Calculated properties

| crystal | space group | case | theory | remark | result |
|---|---|---|---|---|---|
| amorphous In-Zn oxide (In:Zn = 1:5) | - | Zn atom (neighbours O at 1.91, 1.93 and 1.98 Å; H at 1.80 Å; nearest metal Zn at 2.75 Å; 1.8 Å from the defect) at an O vacancy holding two H (charge +2; as one H on metal and a hydroxyl; the missing O was bonded to 4 Zn; nearest metals Zn at 1.7 Å, Zn at 2.0 Å, Zn at 2.2 Å, Zn at 2.6 Å and In at 3.1 Å) | HSE06 ΔSCF on r²SCAN geometries | not checked against measurements; a learned potential made the glass; includes a lasting rearrangement of the glass; without the cell's charged background, about 0.2 eV higher per unit of positive charge | Zn 2p core-level binding energy shift relative to the Zn average in the defect-free film 0.32 eV |
| hydroxylated monoclinic HfO2(-111) surface (2.3 terminal OH/nm², 2.3 bridging OH/nm²) | - | C atom (in C7H12NOZr; bonded to H, 2 C and Zr; one of 5 alike) of the adsorbed product of the step O-Zr(C5H5)(NMe2)2* + H2O → O-Zr(C5H5)(NMe2)(OH)* + HNMe2 (earlier: ZrCp(NMe2)3 binds at O-H and loses NMe2 as HNMe2), surface coverage 0.76 nm⁻² | PBEsol ΔSCF on r²SCAN+rVV10 geometries | not checked against measurements; the product may have lower forms | C 1s BE shift referenced to C bonded to H, 2 C and Zr in gas-phase ZrCp(NMe2)3 0.03 eV |
| amorphous InGaZnO_x (In/Ga/Zn molar ratio 4/1/1) | - | Ga atom (bonded to 4 O; 3.98 Å from the defect) at an O vacancy (charge 0; the missing O was bonded to 2 In, 1 Ga and 1 Zn; nearest metals Zn at 1.7 Å, Ga at 1.7 Å, In at 2.4 Å, In at 2.4 Å and Ga at 3.3 Å) | HSE06 on r²SCAN geometries | such values missed their lab check; a learned potential made the glass | ⁷¹Ga quadrupole coupling C_Q (eQV_zz/h) 9.8 MHz |
| magnesia (MgO) | - | sodium atom occupying a magnesium lattice site, M_tot = 1 μ_B at q = 0, M_tot = 0 μ_B at q = -1 | DD-r²SCAN | such values missed their lab check | ħω_eff, charge state q = 0, along the 0/-1 configuration coordinate 57 meV; reorganization energy in charge state -1, from the optimized geometry of charge state 0 1.49 eV; Huang–Rhys factor for lattice relaxation after the charge-state change 0 → -1, evaluated in charge state -1 22; ħω_eff, charge state q = -1, along the 0/-1 configuration coordinate 64 meV; emission bandwidth at 0 K for electron capture by a center of charge 0 0.76 eV |
| theta-Al2O3 | C2/m | Pd migration by the interstitial mechanism, path: the lowest for long-range travel along one line, charge +2 | r2SCAN | a rival form or path lies close; a doubtful electronic state; not checked against measurements | migration energy E_m at ΔV/V_0 = -1.5% (hydrostatic) 1.106 eV; migration energy E_m at ΔV/V_0 = +1.5% (hydrostatic) 0.952 eV; migration energy at -1% strain under uniaxial stress along [100] 1.122 eV; migration energy at +1% strain under uniaxial stress along [100] 0.944 eV |
| elementary step CH3Cl* + * → CH3* + Cl* on NiAl(100) with Al termination | - | - | RPBE//rev-vdW-DF2 | - | activation barrier relative to the adsorbed reactant 0.23 eV; transition-state energy referenced to the vapour-phase reactant 0.22 eV |
| ZnTe | F-43m | vacancy of Te next to a vacancy of Te, in its lowest form at each charge | HSE06 | it may have changed its form; not checked against measurements | (+2/0) transition level above the valence band maximum under +2% biaxial (001) in-plane strain, for the lowest-energy orientation 1.146 eV |
| α-cristobalite SiO2(101) with 4.9 single silanols per nm² | - | band of the Si-Si stretch of Si bonded to three Cl and Si (mixed with the symmetric Si-Cl stretch of Cl bonded to Si; one mode per cell) at the reacting site after the step O-SiMe3* + Si2Cl6 → O-Si(SiCl3)Cl2* + SiMe3Cl (earlier: SiMe3(NMe2) binds at O-H and loses NMe2 as HNMe2; SiCl3 = trichlorosilyl), 1.6 nm² cell | r²SCAN+rVV10 | such values missed their lab check in r2SCAN+rVV10; the product may have lower forms | harmonic frequency 624 cm⁻¹; harmonic wavenumber ν̃ of the deuterated analogue (D instead of H) 625 cm⁻¹ |
| gaseous GeMe3(vinyl) | - | name: trimethyl(vinyl)germane | G0W0@ωB97X-D3(BJ)//ωB97X-D3(BJ) | not checked against measurements | IE of occupied level 11, numbered from the top with degenerate levels merged 22.0 eV; IE of occupied level 12, numbered from the top with degenerate levels merged 22.8 eV; IE of occupied level 13, numbered from the top with degenerate levels merged 24.0 eV |
| molybdenum (Mo) | Im-3m | ordered alloy with Ge substituting for 1 of 16 Mo atoms, neutral Mo15Ge supercell, space group Pm-3m, uniaxial tension along [100], transverse stresses relaxed | PBEsol | not checked against measurements; earlier instabilities weren't tested | ideal tensile strength (first maximum of the true stress) 24.4 GPa; nominal tensile strain at the stress maximum 12.5 %; relative change in ideal tensile strength (ITS) compared with the undoped material -18.9 % |
| Fe_2 on monolayer h-BN | - | unreacted with the surface | PBEsol | the same calculation in r2SCAN+rVV10 missed its lab check | E_upright/heaped − E_flat 0.05 eV |
| the aqueous reaction H2O2 + Sn(OH)3(OSnF2(OH)) → SnF2(OH)(OOH) + Sn(OH)4 | - | undissociated molecules at 1 mol/L in pure water, no explicit solvent | ωB97M-V/C-PCM//B3LYP-D4 | checked against only a few measurements | ΔG_rxn at 25 °C 17.9 kJ mol⁻¹ |
| interstitial H near the interfaces of the ZrO2/SiO2 stack on Si(001) | - | d = 0.7 Å into a-SiO2 from the first SiO2/ZrO2 interface (interface 2), 1×O in the +1 state, 1×Zr in the -1 state | HISS | one site in one model; one charge is only metastable; the H stays a proton, with its electrons on the stack's own atoms; the same calculation in HSE06 missed its lab check | +1/0 trap level above the silicon valence band edge 2.83 eV |
| Si(111), with one H on each top Si atom | - | etch step (*Si)GeI3 + H2O(g) → *SiH + GeI3(OH)(g) (H2O breaking the last Ge-Si back bond), 1.15 nm² cell | RPBE//r²SCAN+rVV10 | not checked against measurements | ΔE_ads prior to reaction (< 0 when bound) 0.03 eV; E_rxn (non-interacting products minus non-interacting reactants) -0.24 eV; ΔE (separated reactants → adsorbed products) -0.03 eV; energy required to desorb the volatile reaction product -0.21 eV |
| amorphous indium gallium oxide with an atomic In:Ga ratio of 1:2 | - | metal with a share of the trapped electrons at an O vacancy (charge 0) | HSE06 ΔSCF on r²SCAN geometries | not checked against measurements; a learned potential made the glass; some sites may ionize in a larger cell; some sites include a lasting rearrangement of the glass | ΔE_B(In 3d) relative to the In average in the defect-free film (mean of 25 sites where the atom is In) -0.36 eV; lowest In 3d binding energy shift among 25 In sites with respect to the In average in the defect-free film -1.26 eV; highest In 3d core-level shift among 25 In sites, relative to the mean In 3d binding energy of the defect-free film 0.02 eV; 1σ scatter in ΔE_B(In 3d) over 25 sites where the atom is In 0.34 eV; average In 3d chemical shift for indium bonded to 3 O (5 sites, relative to the mean indium binding energy in the defect-free film) -0.12 eV; average In 3d chemical shift for indium bonded to 4 O (14 sites, relative to the mean indium binding energy in the defect-free film) -0.44 eV |
| amorphous In-Ga-Zn oxide (In:Ga:Zn = 1:4:1) | - | O atom (bonded to 3 Ga; 2.32 Å from the defect) at interstitial H (charge +1; as a hydroxyl; nearest metals Ga at 2.4 Å, Ga at 2.4 Å, Ga at 2.7 Å, In at 3.1 Å and Ga at 3.1 Å) | r2SCAN | such values missed their lab check; a learned potential made the glass | oxygen-17 quadrupolar coupling C_Q 4.43 MHz; quadrupolar asymmetry parameter η_Q 0.11 |
| bare Ta(110) | - | ordered monolayer of the phosphonic acid C12H24F3O3P (R-PO(OH)2 → RPO3H* + ½ H2, R = 12,12,12-trifluorododecyl), 4.35 molecules per nm², 1 per cell | rev-vdW-DF2 | this kind of calculation missed its lab check; such tilts were far too large | chain tilt angle from the surface normal 37 deg |
| individual cobalt adatom on a two-monolayer pseudomorphic iridium film on Rh(111) | - | - | transition-state theory on PBEsol | not checked against measurements; the added element's arrangement is assumed | k_hop per path along the easiest direction (T = 25 °C) 1.2e+08 s⁻¹; k_hop per path along the easiest direction (T = 100 °C) 9.1e+08 s⁻¹; k_hop per path along the easiest direction (T = 250 °C) 9.4e+09 s⁻¹; k_hop per path along the easiest direction (T = 400 °C) 3.5e+10 s⁻¹ |
| wurtzite GaN | P63mc | interstitial Pt, charge +3, spin 1/2, about C1 symmetry, nucleus: Ga with 4 N at 1.82 to 2.08 Å and 1 Pt at 2.40 Å, 2.4 Å from the atom with the most spin | PBEsol on HSE06 geometries | this charge is never the stable one; the isotropic part lacks core polarization | isotropic hyperfine parameter a(⁶⁹Ga) -23.2 MHz; Ga-69 dipolar hyperfine constant A_dip (A∥ = A_iso + 2A_dip) 1.11 MHz |
| 4H-SiC | P63mc | Cl on C's site next to N on C's site, 4H polytype, charge -1, spin 1/2, on the hexagonal site of C and the hexagonal site of C, about C1 symmetry, nucleus: C with 4 Si at 1.88 to 1.89 Å, 4.42 Å from the atom with the most spin | HSE06 | - | ¹³C isotropic hyperfine parameter a_iso 23.6 MHz; ¹³C anisotropic hyperfine parameter b (A∥ = a + 2b) 1.45 MHz; Voronoi spin population of the atom 0.016 electrons; s-orbital spin population in the atom's PAW sphere 0.003 electrons; p-orbital spin population in the atom's PAW sphere 0.008 electrons |
| HfZrO4 | Pc | C on O's site, on the O site with 2 Hf + 2 Zr neighbours at a mean 2.19 Å, net spin 1 μB at charge +5 and 0 μB at charge +4 | HISS | it has rearranged away from the named sites; one charge is never the lowest (negative U); an unsure charge correction; a lower structure may be missing; such values missed their lab check | emission bandwidth at 0 K for electron capture by a center of charge +5 0.68 eV |
| cubic diamond (carbon) | - | germanium–oxygen complex (Ge_C–O_C), charge +1, spin 1/2, about Cs symmetry, nucleus: Ge with 1 O at 1.77 Å and 3 C at 1.77 to 1.78 Å, part of the defect, 2.73 Å from the atom with the most spin | DD-PBE0 on HSE06 geometries | the isotropic part lacks core polarization | ⁷³Ge isotropic HF parameter a 1.13 MHz; anisotropic ⁷³Ge hyperfine coupling constant b (A∥ = a + 2b) -0.35 MHz |
| the Σ99 (771)[1-10] symmetric tilt grain boundary in fcc Cu | - | pulled along its normal at 0 K with the lateral lattice held, 66-site bicrystal 2.5 Å across at its narrowest with boundaries 12 Å apart | PBEsol | not checked against measurements; a lower structure of the boundary exists; the boundary gave way in part first, so it may depend much on the loading steps; too small to tell from the scatter between runs | (σ_max − σ_max,bulk)/σ_max,bulk, bulk pulled the same way in its primitive cell -0.5 % |
| MgAl2O4 glass | - | one H2 molecule, at one cell's bottleneck, in a ring of 2 Al, 2 Mg and 4 O atoms, centred 1.18 Å from the nearest atom of the undisturbed glass, closest contact H to Mg 1.86 Å, at the transition state | r²SCAN+rVV10 | a learned potential made the glass; bonds of the glass change | Bader charge q_mol of the molecule -0.08 e; molecular bond length 0.762 Å; maximum displacement magnitude among the glass matrix atoms 1.32 Å; E_strain (glass) 0.66 eV; residual E_strain (gas removed) 0.26 eV |
| gaseous TaCl3(OiPr)2 | - | name: trichlorodiisopropoxotantalum | ωB97M-V//ωB97X-D3(BJ) | - | Cl(3p) character of the hole left by vertical ionisation 98 %; r_rms (ionized orbital, vertical ionization) 2.2 Å |
| gaseous Co(tBu-dad)2 | - | name: bis(1,4-di-tert-butyl-1,4-diazabutadiene)cobalt | binary-encounter-Bethe (BEB) theory on Hartree-Fock orbitals with an ωB97M-V threshold | not checked against measurements; its ionization threshold is unsure; spin-contaminated | rate coefficient for ionization by electron impact (Maxwell–Boltzmann distribution, k_BT_e = 2 eV) 2.8e-15 m³/s; rate coefficient for ionization by electron impact (Maxwell–Boltzmann distribution, k_BT_e = 3 eV) 1.4e-14 m³/s; rate coefficient for ionization by electron impact (Maxwell–Boltzmann distribution, k_BT_e = 5 eV) 7.8e-14 m³/s; rate coefficient for ionization by electron impact (Maxwell–Boltzmann distribution, k_BT_e = 10 eV) 3.9e-13 m³/s |
| isolated Au adatom on the bare TaC(100) surface | - | - | transition-state theory on RPBE with r²SCAN+rVV10's prefactor | the same calculation in r2SCAN+rVV10 missed its lab check on barriers | k_hop per path along the easiest direction (T = 25 °C) 4.2e+10 s⁻¹ |
| water-solvated [Sc(C2O4)(OH)(H2O)4] complex | - | pentagonal bipyramidal, singlet, ligand bound by 2 carboxyl O; ligand, in any protonation state: oxalate | ωB97M-V/SMD//B3LYP-D4 with no outer waters | - | min. Wiberg BO for Sc–O(carboxyl) 0.39; largest scandium–carboxyl oxygen Wiberg bond order 0.40; Wiberg index W_Sc–OH 0.81; lowest Sc–OH2 Wiberg bond index 0.26; max Wiberg BO for Sc–aqua bonds 0.28 |
| tungsten (110) surface, bare before adsorption, with 10.6 × 10¹⁴ Br atoms/cm² adsorbed | - | reaction HBr(g) → Br(surface) + 1/2 H2(g), surface unit cell of 0.85 nm² | rev-vdW-DF2//r²SCAN+rVV10 | r2SCAN+rVV10 missed its lab check | avg. reaction energy, zero to current coverage -1.50 eV |
| one additional Cl atom incorporated in an amorphous Ta4N matrix | - | zero-point energy omitted, average of the model structures | r2SCAN | not checked against measurements; for H in metallic glasses such barriers are mostly above the measured ones; a learned potential made the glass | per-atom permeation barrier relative to gaseous Cl2 2.47 eV |
| the gas-phase ligand exchange WH2Cl3 + SiH4 → WH3Cl2 + SiH3Cl | - | - | transition-state theory with Eckart tunneling on CCSD(T)//ωB97X-D3(BJ) | not checked against measurements; a structure keeps a stray imaginary mode; strong spin-orbit coupling is left out; its basis overbinds saddles with such heavy atoms, so the barrier is probably too low | log10 of the high-pressure-limit rate constant (cm³ molecule⁻¹ s⁻¹) at 100 °C -22.5; log10 of the high-pressure-limit rate constant (cm³ molecule⁻¹ s⁻¹) at 200 °C -20.7; log10 of the high-pressure-limit rate constant (cm³ molecule⁻¹ s⁻¹) at 300 °C -19.5; log10 of the high-pressure-limit rate constant (cm³ molecule⁻¹ s⁻¹) at 400 °C -18.7 |
| a-InGaZnO4 at a low density of 5.53 g/cm³ | - | random O atom, in the absence of defects | LAK with a full core hole on r²SCAN geometries | such values missed their lab check; a learned potential made the glass | O K-edge XAS onset energy averaged over 64 sites (at a cross section of 0.25 Mb, broadened by 1 eV, aligned to the experimental ZnO peak) 531.95 eV; O K-edge XANES onset energy (minimum across 64 sites, 0.25 Mb cross-section criterion, 1 eV broadening, energy scale aligned with the measured ZnO peak) 530.48 eV; maximum O K-edge absorption onset over 64 sites (cross-section threshold 0.25 Mb, 1 eV broadening, calibrated to the measured ZnO peak) 532.79 eV; SD (1σ) of the O K-edge XANES onset energy over 64 sites 0.45 eV; mean O K-edge leading-edge position at 0.25 Mb for the 5 sites with 2 Ga and 1 Zn in the first coordination shell (1 eV broadening, calibrated to the experimental ZnO peak position) 532.34 eV; mean O K-edge leading-edge position at 0.25 Mb for the 5 sites with 1 Ga and 2 Zn in the first coordination shell (1 eV broadening, calibrated to the experimental ZnO peak position) 532.10 eV |